Computed values

| Formula | System | Functional | Remark | log10 of the uptake rate ratio of W(110) to SiO2 at 150 °C | log10 of the uptake rate ratio of W(110) to SiO2 at 250 °C | log10 of the uptake rate ratio of W(110) to SiO2 at 350 °C |
|---|---|---|---|---|---|---|
| bare tungsten(110) versus amorphous SiO2, OH coverage 4.1 nm⁻² | initial uptake of W(CO)6 with no inhibitor, precursor partial pressure 10 Pa | transition-state theory on rev-vdW-DF2//r2SCAN+rVV10 (no better than guessing on published processes) | this method missed its lab check on sticking probabilities; first steps on ideal surfaces, not a film's selectivity; one patch of a glass that a learned potential made; the slab has a lower form; this approach missed its lab check on selectivity; uptake on W(110) may be too high | 14.0 | 12.2 | 10.9 |